{"formula": "BaMnCO3F2", "sg": "P63/m", "case": "neutral Mn vacancy, 48-atom cell", "xc": "r2SCAN meta-GGA", "average outward displacement of the defect's nearest neighbors [Å]": 0.147, "largest displacement magnitude among host-lattice atoms [Å]": 0.273}
{"formula": "MgCd3Sn2O6", "sg": "Pm", "case": "neutral Cd-on-Sn antisite (site 2 of 2), 24-atom cell, from the pure elements", "xc": "SCAN+rVV10", "remark": "doubtful: it includes the strain energy of another functional's geometry", "energy of formation [eV]": 1.58}